First-principles data

When ScSbO4 in Cmmm is calculated with PET-OMAD-S (machine-learned potential), the G_VRH is 77.67 GPa, the Hill-averaged Young's modulus is 203.2 GPa, the ν_VRH is 0.308, the longitudinal wave velocity of the polycrystalline aggregate is 7.229 km/s, the transverse wave speed cT in a polycrystalline solid is 3.805 km/s and the Debye temperature ΘD from the average sound velocity is 554.8 K.